Q: What does DD-RSH-CAM give for an indium-for-zinc substitution in ordered Mg0.5Zn0.5O (Pmc21, No. 26) (ordered alloy) (remark: a lower state may be missing; a further charge may be stable; this method missed its lab check)?
A: The highest stable charge is 1 e and the lowest stable charge is 0.00 e.

Task: estimate the r²SCAN with HSE06 band edges result for a manganese-for-aluminum substitution in ordered Sc0.125Al0.875N (Cm, No. 8) (chemically ordered alloy, 2a site, 4 N neighbors, mean bond length 1.91 Å) (remark: a further charge may be stable; this method missed its lab check).
Answer: highest stable charge 2 e and lowest stable charge -1 e